Calculated properties

Hg<sub>2</sub>GeSiSb<sub>4</sub> (I-4, tetragonal); DFT (PBEsol); average volume per atom 30 A^3/atom
Hf<sub>2</sub>RuSi<sub>2</sub> (Immm, orthorhombic); hybrid DFT (HSE06); average volume per atom 16 A^3/atom